compound  symmetry  system  theory  remark  result
ZrCuSn  Pnma, orthorhombic  r2SCAN-optimized geometry with lattice parameters b < a < c  DFT (r2SCAN)  -  ballistic conductance per area (across the (001) plane) 0.271 ×10¹⁵ S/m²; ballistic conductance per area (across the (100) plane) 0.428 ×10¹⁵ S/m²; ballistic conductance per area (across the (010) plane) 0.296 ×10¹⁵ S/m²; ballistic conductance per area (across the (110) plane) 0.348 ×10¹⁵ S/m²; ballistic conductance per area (across the (101) plane) 0.399 ×10¹⁵ S/m²; ballistic conductance per area (across the (011) plane) 0.293 ×10¹⁵ S/m²
an isolated pair of neutral Cl and Hf atoms  -  lowest electronic state found, classical scattering by the repulsive part of the potential, by centre-of-mass energy  scalar-relativistic MP2  not checked against measurements  momentum-transfer cross section (at 100 eV) 4.11 Å²; momentum-transfer cross section (at 300 eV) 2.53 Å²; momentum-transfer cross section (at 1000 eV) 1.34 Å²; momentum-transfer cross section (at 3000 eV) 0.692 Å²